We ran hybrid DFT (HSE06) on CdV2(P2O7)2 [P-1] and found that its ε∞ is 3.05, its refractive index (RI) is 1.75, its refractive index anisotropy (Δn) is 0.090, its below-gap reflectance is 0.074 and its clamped-ion polarisability is 24.2 Å³ per formula unit.